Be1 Na1 O4 P1 (I4̄, No. 82) by r²SCAN shifted to the HSE06 gap -> refractive index at 589 nm (across c) 1.54, refractive index at 589 nm (along c) 1.53 [lab value: Be1 Na1 O4 P1 (beryllonite, P21/c): refractive index = 1.55 (at 589 nm, mean index, approximate), refractive index = 1.558 (at 589 nm, single listed index)]